{"compound": "tetragonal SrTiO₃(001) with TiO₂ termination, initially bare, after uptake of 14.9 HF/nm²", "system": "cell area 1.21 nm²", "method": "r2SCAN+rVV10", "remark": "a rebuilt layer, which a real surface needn't reach", "total number of ruptured back bonds in the cell": 30}
{"compound": "subsurface interstitial O under the Si-terminated C49-TiSi2(021) surface", "system": "axes a < c < b, the most weakly bound atom of an adsorbed layer of 4.9 O atoms/nm² (4 per cell), with the others left on the surface, most stable site 2.37 to 4.73 Å deep", "method": "rev-vdW-DF2", "remark": "the real surface would probably be partly covered by its own adatoms", "vertical offset of O above the highest atoms of the clean substrate [Å]": -5.33, "distance from the oxygen atom to its nearest silicon neighbor [Å]": 1.67, "distance from the oxygen atom to its nearest titanium neighbor [Å]": 2.06, "minimum separation between this O and the remaining O adatoms [Å]": 6.83, "AIM atomic charge q_O [e]": -1.53}
{"compound": "H diffusion along the coincidence interface of Ru(0001) with Ta-terminated WC-type TaN(0001)", "system": "16:13 coincidence cell, rotation angle 13.9°, TaN strained by 2.2% and 2.2%", "method": "PBEsol", "remark": "the same calculation in r2SCAN missed its lab check; an idealized interface", "Q ∥ [2-1-10] (incl. any defect formation) [eV]": 0.82, "Q ∥ [01-10] (incl. any defect formation) [eV]": 0.82, "minimum activation energy over directions, referenced to bulk diffusion [eV]": 0.24, "lowest grain-boundary diffusion activation energy relative to bulk, including the segregation energy [eV]": -0.19}
{"compound": "amorphous In-Ga-Zn oxide (In:Ga:Zn = 3:2:1)", "system": "In atom (bonded to 5 O; 3.20 Å from the defect) at interstitial H (charge -1; as a hydroxyl; nearest metals Ga at 2.3 Å, Ga at 2.6 Å, Zn at 2.6 Å, Ga at 2.7 Å and In at 2.9 Å)", "method": "LAK on r2SCAN geometries", "remark": "such values missed their lab check, which had only other elements; a learned potential made the glass; it may ionize in a larger cell; metals trap two of the electrons, and in HSE06 such forms are almost never as stable as charge +1", "¹¹⁵In quadrupole coupling C_Q (eQV_zz/h) [MHz]": 129}